DFT results

compound, symmetry, system, method, remark, result
(001)-oriented Au2GeBi2 surface, "P-1, no. 2", 9.0 Å film, HSE12s, -, theoretical Eg 0.0 eV
(110)-oriented Y5SbBi4 surface, "I4/m, no. 87", 13.9 Å film, WC, doubtful: it includes the strain energy of another functional's geometry, specific surface energy 0.9 J/m2
InZr5N4, C2/m, -, optB88-vdW, -, electronic density of states near the Fermi level (within about 0.4 eV) 0.560 states/eV per atom
(110)-oriented Ti2FeIn surface, "P4/mmm, no. 123", 4.1 Å film, DFT (LDA), -, electronic density of states near the Fermi level (within about 0.2 eV) 1.054 states/eV per atom
RuSeTe, P213, "(001) surface, 9.2 Å film", HISS, doubtful: it includes the strain energy of another functional's geometry, specific surface energy 1.0 J/m2
(11-20)-oriented BaNiGe2 surface, "R-3m, no. 166", 4.1 Å film, DFT (PBEsol), -, theoretical Eg 0.0 eV
Zr6TiBi2, P-62m, "Hf substituting for Zr (14-fold site), 5.56% Hf", AM05, -, electronic density of states near the Fermi level (within about 0.4 eV) 0.828 states/eV per atom
Li3AgLu4Te8, "P-3m1, no. 164", -, SCAN+rVV10, -, theoretical Eg 1.0 eV
BaCuBSe3, "C2/m, no. 12", -, DFT (PBEsol), -, conduction-band effective mass 0.34 m_e
Sc4CS3, "I4/mmm, no. 139", -, DFT (r2SCAN), -, formation energy -1.8 eV per atom
Au2AgPd7Sn2, "Cm, no. 8", -, hybrid DFT (HSE06), -, formation energy -0.4 eV per atom
MgHfPt14, "P4/mmm, no. 123", "neutral Hf-on-Pt antisite (Hf_Pt) (site 1 of 5), 32-atom cell", DFT (r2SCAN), -, electronic density of states near the Fermi level (within about 0.4 eV) 0.919 states/eV per atom
PuB12 (plutonium dodecaboride), "Fm-3m, no. 225", "(001)-oriented surface, 7.4 Å film", DFT (r2SCAN), -, net spin moment 0.5 μB/atom
(110)-oriented CrFeSi surface, "F-43m, no. 216", 9.4 Å film, TM, -, specific surface energy 3.2 J/m2
BaMgCu, "P4/nmm, no. 129", -, DFT (r2SCAN), -, cell length a 4.359 Å; c 9.592 Å; calculated density 4.104 g/cm^3; mean distance to the closest neighbouring atom 2.951 Å; minimum interatomic distance 2.731 Å
(100)-oriented TiV3 surface, "P4/nmm, no. 129", 8.9 Å film, PET-MAD-S 1.6 (machine-learned potential), -, specific surface energy 2.5 J/m2